Calculated properties

DFT-PBEsol predicts that Cs2CuScCl6 (space group P-3m1) (-1.5% biaxial strain parallel to (11-20), zero out-of-plane strain) (remark: doubtful) has an orientationally averaged effective hole mass (harmonic average) of 5.089 mₑ. DFT-PBE gives dirubidium molybdate (Rb2MoO4) (space group C2/m) an orientationally averaged effective hole mass (harmonic average) of 4.182 mₑ. DFT (r2SCAN) gives HfSn3O8 (space group Pmmm) an orientationally averaged effective hole mass (harmonic average) of 1.546 mₑ. DFT-PBE gives Pb8Cd2S5Te5 (space group Cm) (remark: doubtful) an orientationally averaged effective hole mass (harmonic average) of 0.555 mₑ. r²SCAN+rVV10 predicts that InAlZnO4 (space group R3m) has an orientationally averaged effective hole mass (harmonic average) of 1.717 mₑ. DFT-PBE predicts that HfS2 (space group Fd-3m) has an orientationally averaged effective hole mass (harmonic average) of 0.480 mₑ. BLYP predicts that BaPbTi2O6 (space group Fm-3m) (remark: doubtful) has an orientationally averaged effective hole mass (harmonic average) of 1.415 mₑ. DFT-PBE gives HfSiC2 (space group P63mc) an orientationally averaged effective hole mass (harmonic average) of 0.420 mₑ. Experimentally, unstrained SiC (α, P63mc) has a hole mass of 1 m_e (weighted average). DFT (r2SCAN) gives carborundum (SiC) (space group P3m1) (under uniaxial strain of +3% in the [0001] direction, other dimensions fixed) an orientationally averaged effective hole mass (harmonic average) of 0.558 mₑ. DFT (r2SCAN) predicts that CdZn2Ga2O6 (space group R3m) has an orientationally averaged effective hole mass (harmonic average) of 1.169 mₑ. DFT-PBEsol predicts that PbAl2ZrO6 (space group R32) has an orientationally averaged effective hole mass (harmonic average) of 1.227 mₑ. vdW-DF-cx predicts that Cs2PbSnCl6 (space group P4/mmm) (shear strain of +2.25% between the [110] and [001] directions) has an orientationally averaged effective hole mass (harmonic average) of 0.155 mₑ. LAK predicts that KLaHf2O6 (space group I-42m) has an orientationally averaged effective hole mass (harmonic average) of 1.381 mₑ. When ZnTe (F-43m) is measured, the hole mass is 0.68 m_e. GLLB-SC predicts that ZnTe (space group F-43m) has an orientationally averaged effective hole mass (harmonic average) of 0.210 mₑ. DFT-PBE predicts that GaAl5As6 (space group Pmm2) (+3% biaxial strain in the (001) plane) has an orientationally averaged effective hole mass (harmonic average) of 0.169 mₑ, a strain energy per atom of 13.15 meV/atom and a mean in-plane stress σ∥ (positive = tensile) of 2.903 GPa. DFT-PBEsol gives TaNbO5 (space group Pm) (-1.5% strain applied along the [100] axis) (remark: doubtful) an orientationally averaged effective hole mass (harmonic average) of 2.139 mₑ. DFT-PBE predicts that GeSi2 (space group C2/c) (-1.2% biaxial strain in the (001) plane) has an orientationally averaged effective hole mass (harmonic average) of 0.207 mₑ, a strain energy per atom of 3.973 meV/atom and a mean in-plane stress σ∥ (positive = tensile) of -2.497 GPa. DFT-PBEsol predicts that smithsonite (zinc(II) carbonate) has an orientationally averaged effective hole mass (harmonic average) of 1.659 mₑ. TPSS predicts that ScInO3 (space group R3c) ((10-10) in-plane biaxial strain of +1.5%) has an orientationally averaged effective hole mass (harmonic average) of 1.784 mₑ. DFT-PBE predicts that TiWO5 (space group Pmc21) ((001) in-plane biaxial strain of -2%) (remark: doubtful) has an orientationally averaged effective hole mass (harmonic average) of 3.702 mₑ. GLLB-SC predicts that sodium metagermanate (Na2GeO3) (space group Cmc21) ((001) in-plane biaxial strain of -3%) (remark: doubtful) has an orientationally averaged effective hole mass (harmonic average) of 3.671 mₑ. DFT-PBE gives HfPbSi2O8 (space group I-4m2) an orientationally averaged effective hole mass (harmonic average) of 2.493 mₑ. TPSS predicts that ScGaAl2O6 (space group R3) has an orientationally averaged effective hole mass (harmonic average) of 1.671 mₑ. DFT (r2SCAN) gives SrAl2Se4 (space group Cccm) (remark: doubtful) an orientationally averaged effective hole mass (harmonic average) of 0.732 mₑ.